crystal; system; method; remark; highest harmonic normal-mode frequency of the gas species with the glass network fixed [1/cm]; 2nd highest harmonic normal-mode frequency of the gas species with the glass network fixed [1/cm]; 3rd highest harmonic frequency from the guest-only partial Hessian [1/cm]; 4th highest harmonic vibrational wavenumber of the guest in the rigid glass [1/cm]; 5th highest harmonic vibrational wavenumber of the guest in the rigid glass [1/cm]; 6th highest harmonic vibrational wavenumber of the guest in the rigid glass [1/cm]
amorphous La2Hf2O7; one H2O molecule, at one cell's lowest site, centred 2.28 Å from the nearest atom of the undisturbed glass, closest contact H to O 1.76 Å, at rest; r2SCAN+rVV10; "a learned potential made the glass; bonds of the glass change; for the intact gas, which may also react with the glass; the energy may include a settling of the glass; a lower site may be missing"; 3220; 3120; 1680; 940; 790; 680